First-principles data

When Ge1 O8 Si1 Sn2 (I4̄) is calculated with DFT-PBE, the electron band mass is 0.19 m_0.
When a sheet of AgBiAsCl (R3m) (4 layers) is calculated with r2SCAN+D3(BJ) (remark: doubtful), the WF is 3.6 eV.
We ran MACE-MPA-0 (machine-learned potential) on ZnCd7Te8 (P3m1) and found that its enthalpy of formation is -0.5 eV/atom.
When the (100) surface of CoNiCu (Imm2) (6.2 Å film) is calculated with DFT-PBEsol, the density of electronic states g(E) within roughly 0.2 eV on either side of the Fermi level is 1.292 states/eV per atom, the spin polarisation of the electronic states near the Fermi level is -75.34 % and the largest local magnetic moment (spin contribution) is 1.853 μB.